First-principles data

formula & space group & functional & mean electron mass [m_e] \\
\hline
Ca6VO8 & I4/mmm & r2SCAN+U & 5.50 \\
monoclinic SrAs3 (strontium arsenide) & C2/m & r2SCAN+rVV10 & 0.32 \\
BaGdAgSe3 & Cmcm & r2SCAN+rVV10 & 0.79 \\
monoclinic NiV2O10P2 & P21/c & r2SCAN+U & 7.70 \\
monoclinic K3TiS3 (potassium titanium sulfide) & C2/m & r2SCAN+rVV10 & 1.50 \\
trigonal intermetallic CsLi2AcBi2 & P-3m1 & r2SCAN+rVV10 & 0.50 \\
Rb3GdF6 & C2 & r2SCAN & 0.57 \\
defect stannite In2ZnSe4 & - & r2SCAN+rVV10 & 0.15 \\
monoclinic Bi5Fe2O12 (bismuth iron oxide) & C2/m & r2SCAN+U & 4.10 \\
monoclinic Nd2WO6 (neodymium tungsten oxide) & C2/c & r2SCAN & 3.70 \\
orthorhombic C6H2Cl4InN2S4 & Cmcm & r2SCAN+rVV10 & 3.10 \\
trigonal BaRu2O6 (barium ruthenium oxide) & P-31m & r2SCAN & 8.00 \\
tetragonal GaInCuAgTe4 & I-4 & r2SCAN+rVV10 & 0.08 \\
trigonal Th2PuO6 (thorium plutonium oxide) & P-3m1 & r2SCAN & 23.00 \\
trigonal CaPaTaS6 (calcium protactinium tantalum sulfide) & P-31c & r2SCAN+rVV10 & 6.10 \\
BaSrH2F6 & C2/c & r2SCAN & 0.52 \\